First-principles data

PBEsol predicts that the band of the symmetric Si-H stretch of SiH2 bonded to two Ge (one mode per cell) at the reacting site after the step SiH2(g) → SiH2* (at neighbouring atoms of two dimers in one row (bare Ge and bare Ge)) on clean Si(001)-2×1 (2.4 nm² cell) (remark: not checked against measurements; the product may have lower forms) has an infrared intensity (per cell, field normal to the surface) of 29 km/mol.
r2SCAN+rVV10 predicts that the band of the torsion of OH bonded to Si (one mode per cell) at the reacting site after the step O-H* + Mo(NtBu)2(NMe2)2 → O-Mo(NtBu)2(NMe2)* + HNMe2 on low-cristobalite SiO2(101) (single-silanol coverage: 4.9 nm⁻²) (1.6 nm² per periodic cell) (remark: not checked against measurements; the product may have lower forms) has an infrared intensity (per cell, field normal to the surface) of 3.6 km/mol.